HSE06 predicts that MgBe₂P₂ (P3̄m1) has a calculated band gap of 1.3 eV.